- nickel disilicide (Fm$\bar{3}$m), randomly placed interstitial N atoms, 5.8 defects per 100 lattice sites: DFT (PBEsol) (remark: not fully relaxed) typical nearest-neighbour N–N separation 3.81 angstrom, typical nearest-neighbor distance from N to Ni 1.89 angstrom, typical nearest-neighbor distance from N to Si 1.71 angstrom, typical nearest-neighbour Ni–Ni separation 3.65 angstrom, typical nearest-neighbor distance from Ni to Si 2.29 angstrom, typical nearest-neighbour Si–Si separation 2.57 angstrom